Simulation summary

Compound	System	Method	Remark	Effective coordination number of O	Mean bond length of O [Å]
antipolar Pbca phase of Hf₀.₇₅Zr₀.₂₅O₂ with 3.12% Ti substitution on the cation sublattice	zero external stress, random alloy modelled by one Hf₂₃Zr₈TiO₆₄ SQS	r2SCAN+rVV10	-	3.4	2.131
tetragonal (P42/nmc) Hf0.5Zr0.5O2 with Li on 6.25% of the cation sites and compensating vacancies on 4.69% of the O sites	stress-free, one quasi-random Hf15Zr15Li2O61 cell	r2SCAN+rVV10	the tetragonal cell is distorted, and is tetragonal only on average; nearer to cubic than to tetragonal	3.5	2.137
Y,Nb co-doped antipolar orthorhombic Pbca HfO₂ with 6.25% Y and 6.25% Nb on the cation sites	Hf₂₈Y₂Nb₂O₆₄ SQS supercell, one configuration, matched to the polar phase's (001) plane at 0% biaxial strain, own lowest-energy orientation	r2SCAN+rVV10	-	3.4	2.130
Al-substituted Zn₀.₆₇Mg₀.₃₃O in the zinc blende structure, 12.5% of cation sites, charge-balanced by empty cation sites (6.25% of cation sites)	zero external stress, random alloy modelled by one Zn₂₃Mg₁₆Al₆O₄₈ SQS	r2SCAN+rVV10	-	3.6	1.924